First-principles data

Within r2SCAN, non-crystalline Al17Ta12W51Y20 (remark: a learned potential made the glass; some cells are partly ordered; not converged) is found to have a Seebeck coefficient S at 300 K of 2.3 uV/K.
Within r2SCAN+rVV10, Si0.51B0.27Na0.22O1.535 glass (remark: a learned potential made the glass) is found to have a mean Born effective charge (BEC) on boron atoms of 2.18 e, a mean Born effective charge (BEC) on sodium atoms of 1.08 e, a mean Born effective charge (BEC) on oxygen atoms of -1.59 e and a mean Born effective charge (BEC) on silicon atoms of 3.16 e.
Interstitial Li in amorphous ZrO2 (mean over sites, Fermi level at the valence band's top, against bcc Li) was studied in r2SCAN (remark: the same calculation in HSE06 failed its lab check; a learned potential made the glass), where its formation energy in charge state +1 equals -4.31 eV and its formation energy in charge state 0 equals -0.57 eV.
Ta0.5Nb0.35La0.15O2.35 glass was studied in r2SCAN+rVV10 (remark: a learned potential made the glass), where its optical relative permittivity ε_opt equals 4.36 and its total static dielectric constant equals 21.2.
Si0.49Al0.34Mg0.17O1.66 glass was studied in r2SCAN+rVV10 (remark: a learned potential made the glass), where its harmonic specific heat at 100 K equals 0.261 J g⁻¹ K⁻¹, its harmonic specific heat at 150 K equals 0.426 J g⁻¹ K⁻¹, its harmonic specific heat at 200 K equals 0.565 J g⁻¹ K⁻¹, its harmonic specific heat at 250 K equals 0.680 J g⁻¹ K⁻¹, its harmonic specific heat at 300 K equals 0.774 J g⁻¹ K⁻¹ and its harmonic specific heat at 400 K equals 0.911 J g⁻¹ K⁻¹.
non-crystalline Ta0.8Ni0.2 was studied in r2SCAN (remark: a learned potential made the glass; some cells are partly ordered), where its mass density ρm equals 15.3 g cm⁻³.
Within r2SCAN+rVV10, B0.64Si0.19Al0.17OxNy glass (N/(N+O) = 0.05) (remark: a learned potential made the glass) is found to have a harmonic specific heat at 100 K of 0.308 J g⁻¹ K⁻¹, a harmonic specific heat at 150 K of 0.465 J g⁻¹ K⁻¹, a harmonic specific heat at 200 K of 0.605 J g⁻¹ K⁻¹, a harmonic specific heat at 250 K of 0.728 J g⁻¹ K⁻¹, a harmonic specific heat at 300 K of 0.835 J g⁻¹ K⁻¹ and a harmonic specific heat at 400 K of 1.01 J g⁻¹ K⁻¹.
Within r2SCAN+rVV10, Sn0.45Zn0.21Ga0.2Zr0.14O1.69 glass (remark: a learned potential made the glass) is found to have a harmonic specific heat at 500 K of 0.497 J g⁻¹ K⁻¹ and a harmonic specific heat at 600 K of 0.513 J g⁻¹ K⁻¹.